First-principles data

crystal, space group, system, method, transverse elastic wave velocity in the polycrystal [km/s], Debye characteristic temperature from elastic data [K]
In₃Ag₂LiO₆, C2/m, -, GGA-PBEsol, 2.118, 292.9
Be6Te5O, P31m, -, PET-OMAD-S (machine-learned potential), 2.950, 366.3
AlZnAsO, Pca2₁, -, GGA-PBEsol, 2.705, 356.2
SrCaZn2Cl8, I-4, -, optB88-vdW, 2.233, 256.6
WPO₄, Amm2, -, GGA-PBEsol, 3.039, 407.6
SnRuMg, Pmmm, -, HSE, 2.915, 354.7
Ag3InGa2O6, C2/m, -, GGA-PBEsol, 2.431, 348.9
Cu₂AuPt₂, C2/m, -, GGA-PBEsol, 1.708, 238.0
ordered CsK₀.₅Rb₀.₅Se₀.₇₅S₀.₂₅, Fmm2, -, GGA-PBEsol, 1.270, 121.4
Al₄Ag₃Zn₅, Cm, -, r²SCAN, 2.497, 331.4
Ti₂K₂F₄Br₃Cl, I4mm, -, SevenNet-0 (machine-learned potential), 2.489, 289.7
Mn₆V₃NbTa₂, Cmmm, -, MACE-MPA-0 (machine-learned potential), 2.973, 420.5
BeMgCd₄S₂Se₄, Cm, -, PET-OMat-S (machine-learned potential), 1.984, 224.2
Al₂Ga₂B₃As₇, I4̄m2, -, GGA-PBEsol, 3.485, 434.8
Ga₂MgS₂Te₂, C2, -, GGA-PBEsol, 2.064, 229.7
W₄Nb₂Ta₂BC₃, Cm, -, PET-OMat-S (machine-learned potential), 2.921, 408.4
MgS (magnesium monosulfide), P6₃mc, started as P63mc, r²SCAN, 3.211, 379.9
NiScC₂, Amm2, -, DFT-LDA, 4.628, 710.2
In3Sn2PbSb3, R3, -, MACE-MPA-0 (machine-learned potential), 1.289, 137.2
InGa3Al4P8, R3m, -, GGA-PBEsol, 3.677, 442.0
Cu₂NaPSe₃S, Cm, -, PET-OMAD-S (machine-learned potential), 1.859, 226.2
Co6SiGe2, P-62m, -, GGA-PBEsol, 3.045, 456.6
Pb₆Se₃S₂, C2/m, -, GGA-PBEsol, 1.431, 156.3
ordered Cs₀.₂₅Rb₀.₂₅K₀.₅Br, P2/m, -, GGA-PBEsol, 1.464, 143.1